Simulation summary

Crystal  Space group  Functional  Nearest neighbours (Ti–N) [Å]  Nearest neighbours (Ti–C) [Å]  Nearest neighbours (Ti–Bi) [Å]
Bi2 C1 N1 Ti4  P-3m1, No. 164  r²SCAN  2.13  2.17  3.00